First-principles data

## Zn2PN3 (Cmc21)
r2SCAN results
calculated density: 5.40 g/cm^3
decomposition energy ΔEd (compound minus competing phases): -202 meV atom⁻¹
cohesive energy per atom: 4.00 eV atom⁻¹